PBEsol gives CaZrC$_{4}$ (P-1) a DOS at E$_{F}$ of 0.243 states/eV per atom.

rev-vdW-DF2 predicts that SnPt2Sb2Te6 (R3m) (-1% biaxial strain in the (0001) plane) has a density of electronic states g(E) within roughly 0.4 eV on either side of the Fermi level of 0.482 states/eV per atom, a strain energy of 0.691 meV per atom and an average of the two in-plane principal stresses (tension taken as positive) of -0.446 GPa.

r2SCAN+rVV10 gives Sn$_{2}$S$_{2}$SeTe (P3m1) (ordered P3m1 structure with 40% unlike-atom pairs) a density of electronic states g(E) within roughly 0.4 eV on either side of the Fermi level of 0.211 states/eV per atom.

PBEsol predicts that NaBaHfBiO$_{6}$ (F-43m) has a theoretical VBM–CBM gap of 1.2 eV.